BLYP predicts that LiTiRhPb (F-43m) has a shear modulus (Hill average) of 29.58 GPa, a Young's modulus (Hill average) of 80.74 GPa, an elastic constant C11 of 125.4 GPa, an elastic constant C12 of 86.68 GPa and an elastic constant C44 of 39.32 GPa.
DFT (PBEsol) predicts that SrCaMgBiSb (Cmc2_1) has a shear modulus (Hill average) of 23.96 GPa, a Young's modulus (Hill average) of 58.69 GPa, a Poisson's ratio (Hill average) of 0.225, a longitudinal speed of sound in a polycrystal of 3.622 km/s and a transverse speed of sound in a polycrystal of 2.158 km/s.